First-principles data

| Crystal | Theory | Remark | Work function of the separated electrode [eV] | Unrelaxed work of separation [J/m^2] |
|---|---|---|---|---|
| crystalline HfTiN2 on amorphous Al2O3 with 2 O/nm² between them | r²SCAN | a learned potential made the glass | 4.831 | 3.266 |
| crystalline AlTa/a-HfO₂, with 7 O/nm² at the interface | r²SCAN | a learned potential made the glass | 4.661 | 2.936 |